Simulation summary

crystal; space group; case; functional; remark; result; expt.
gamma-cuprous iodide; F-43m; -; PBEsol; doubtful; "mean electronic relative permittivity 6.650; long-wavelength refractive index (mean over directions) 2.579"; electronic permittivity = 5.5 (zincblende), refractive index = 2.346 (at 589 nm, 298 K)
θ-Ga2Cu; -; Ni incorporated on the Cu sublattice (Ni_Cu), 1 in 8; LDA; -; substitution energy -0.82 eV; -
MoSSe; P-6m2; As incorporated on the Se sublattice (As_Se), 1 in 8; LDA; doubtful: it includes the strain energy of another functional's geometry; substitution energy 1.63 eV; -
AlIn5N6; P2/m; -; r2SCAN; -; mean distance from In to its 6 nearest neighbours 2.313 Å; -